When SnWO5 (space group Cc) (external pressure of 4 GPa) is calculated with MS2, the electron effective mass is 1.31 electron masses. When sodium lanthanum tungstate (space group I-4) (uniaxial [001] strain of +3%, laterally clamped) is calculated with r2SCAN+rVV10, the electron effective mass is 1.78 electron masses. We ran GGA-PBEsol on rubidium pertechnetate (space group I41/a) (external pressure of 3 GPa) and found that its electron effective mass is 2.17 electron masses. When Mg4GeSiO8 (space group P3m1) is calculated with GGA-PBEsol, the electron effective mass is 0.41 electron masses. We ran PBE+D3(BJ) on Al3As2Sb (space group P3m1) (remark: doubtful) and found that its electron effective mass is 0.11 electron masses. We ran GGA-PBEsol on Pb2SnTiO6 (space group P4mm) and found that its electron effective mass is 0.48 electron masses. We ran r²SCAN on pyrochlore-type indium disilicate (using the In2Ge2O7 cell parameters) and found that its electron effective mass is 0.25 electron masses. When BaCaOSe (space group P4/mmm) (external pressure of 3 GPa) is calculated with LDA, the electron effective mass is 0.37 electron masses. When CdI2-type hafnium diselenide (shear strain of +2.4% between the [11-20] and [0001] directions) is calculated with rev-vdW-DF2 (remark: doubtful), the electron effective mass is 0.44 electron masses. We ran GLLB-SC on AsB3O6 (space group C2) (+3% axial strain in the [001] direction) and found that its electron effective mass is 1.45 electron masses. When Na2H3CO4F (space group P21/m) (+2% biaxial strain parallel to (010)) is calculated with vdW-DF-cx, the electron effective mass is 0.60 electron masses. When Na2Mg2CS (space group P4mm) (-0.75% biaxial strain in the (001) plane) is calculated with PW91, the electron effective mass is 0.18 electron masses. We ran GGA-PBE on YbZnS2 (space group R-3m) and found that its electron effective mass is 0.32 electron masses. When Pt3PO4F3 (space group R3) is calculated with GGA-PBEsol, the electron effective mass is 0.80 electron masses. When BST50 (space group P4/mmm) (-1.2% axial strain in the [100] direction) is calculated with r²SCAN, the electron effective mass is 0.61 electron masses. We ran LDA on GaAl2N3 (space group C222) (+3% (100) biaxial strain, out-of-plane dimension fixed) and found that its electron effective mass is 0.25 electron masses. We ran PBE+D3(BJ) on lithium tetrabromogallate (space group Cmmm) (using the LiAlBr4 cell parameters) (remark: doubtful) and found that its electron effective mass is 0.28 electron masses. We ran GGA-PBE on Mg3SSeTe (space group Imm2) and found that its electron effective mass is 0.22 electron masses. When CuZn2AlSe4 (space group I-42m) is calculated with r²SCAN, the electron effective mass is 0.13 electron masses. When ZnSeO4 (space group P2/c) is calculated with GGA-PBEsol (remark: doubtful: the gap is so narrow that the bands may be inverted), the electron effective mass is 0.19 electron masses. We ran GGA-PBE on Li8HfO6 (space group R-3) (+3% axial strain in the [0001] direction) (remark: doubtful) and found that its electron effective mass is 0.67 electron masses. We ran r²SCAN on SrCaHf2O6 (space group I-42m) (-2.4% biaxial strain parallel to (001)) and found that its electron effective mass is 0.94 electron masses. When Cd4Zn3SeTe6 (space group R3m) is calculated with GGA-PBE, the electron effective mass is 0.06 electron masses. When zirconium silicate (space group P-4m2) (using the ZrTiO4 cell parameters) is calculated with GGA-PBEsol, the electron effective mass is 0.26 electron masses. We ran GGA-PBEsol on LaYAl2O6 (space group I-42m) (external pressure of 1.5 GPa) and found that its electron effective mass is 0.62 electron masses. When CsFeS2 (space group Immm) (+0.5% axial strain in the [010] direction) is calculated with r²SCAN (remark: doubtful), the electron effective mass is 4.66 electron masses. We ran r²SCAN on Pb2LaNbO6 (space group Pmm2) (-3% uniaxial strain along [001]) and found that its electron effective mass is 0.41 electron masses. We ran mBJ on NaLiAs2Se4 (space group Cm) and found that its electron effective mass is 0.13 electron masses. When KPb2Br5 (space group I4/mcm) is calculated with SCAN (remark: doubtful), the electron effective mass is 0.49 electron masses. When IGZO (space group R3m) (+1.5% (0001) biaxial strain, out-of-plane dimension fixed) is calculated with r²SCAN, the electron effective mass is 0.21 electron masses. Measurements on unstrained InGaZnO4 (amorphous) find an electron mass of 0.34 m_e. We ran r²SCAN on RbAuSe (space group Cmcm) (+2.4% (100) biaxial strain, out-of-plane dimension fixed) and found that its electron effective mass is 0.42 electron masses. We ran PBE+D4 on LiBiCl4 (space group C2/m) (remark: doubtful) and found that its electron effective mass is 0.80 electron masses.